Calculated properties

gas-phase reaction AsMe2(SMe) → AsMe2 + SMe by PBE0-D3(BJ) → reactant As-S distance to the leaving group 2.239 Å, overall Wiberg-Mayer bond order between the leaving ligand and the rest of the complex 0.96, relaxed force constant (1/compliance constant) of the scissile bond 202 N/m, net Bader charge on the leaving group in the reactant -0.34 e, D_e (frozen fragment geometries) 267 kJ/mol